Q: What does DFT-HSE06 give for O vacancy with added Cl near the amorphous Al2O3/amorphous InGaZnO4 interface (0.2 Å into the amorphous InGaZnO4 from interface 1) (remark: one site in one model; a lower structure may be missing; not checked against measurements)?
A: The detachment energy of chlorine as a free atom when the Fermi level lies at the valence band edge of amorphous InGaZnO4 is 0.17 eV, the binding energy Eb referenced to an isolated Cl atom, positive for a bound state, for the Fermi level at the middle of the amorphous InGaZnO4 band gap is 1.48 eV and the detachment energy of chlorine as a free atom when the Fermi level lies at the conduction band edge of amorphous InGaZnO4 is 2.79 eV.

Task: estimate the HISS result for a Ga dangling bond (backed by three As) with added Cl near the interface of Al2O3 on In0.5Ga0.5As(110) (0.8 Å into the In0.5Ga0.5As from interface 2, the lower (110) face of In0.5Ga0.5As against Al2O3) (remark: one site in one model; the site was built around H, so may be tight; a lower structure may be missing; the passivant also bonds to other atoms; includes a wider rearrangement of the stack; not checked against measurements).
Answer: binding energy of Cl relative to a free Cl atom (positive if bound), charge state 0 before and after binding 4.78 eV, energy released on binding a free Cl atom when EF lies at the top of the In0.5Ga0.5As valence band 3.35 eV, BE w.r.t. free Cl atom (positive = bound, midgap EF in In0.5Ga0.5As) 3.77 eV and Cl binding energy relative to the gas-phase atom (positive when bound, electron chemical potential at the In0.5Ga0.5As CBM) 4.18 eV

Task: estimate the DFT-HSE06 result for oxygen vacancy with incorporated chlorine near the interface of amorphous SiO2 on amorphous InGaZnO4, model 2 (2.3 Å into the amorphous InGaZnO4 from interface 1) (remark: one site in one model; not checked against measurements).
Answer: binding energy of Cl relative to a free Cl atom (positive if bound), charge state +1 before and after binding 3.64 eV

Q: What does DFT-HSE06 give for a C dangling bond (backed by three C, a C on a Si site of the top layer) with added Cl near the interface of SiO2 on the polar faces of 4H-SiC (model 4) (1.1 Å into the 4H-SiC from interface 1, the Si face, (0001), of 4H-SiC against SiO2) (remark: one site in one model; the site was built around H, so may be tight; a lower structure may be missing; not checked against measurements)?
A: The binding energy of Cl relative to a free Cl atom (positive if bound), charge state 0 before and after binding is 2.40 eV, the binding energy of Cl relative to the gas-phase atom (Fermi energy at the valence-band maximum of 4H-SiC, positive if favourable) is 0.92 eV, the energy cost of removing the bound Cl as a free atom with EF at mid-gap of 4H-SiC is 2.40 eV and the binding energy relative to an isolated Cl atom with the Fermi level at the conduction band minimum of 4H-SiC (positive = bound) is 2.40 eV.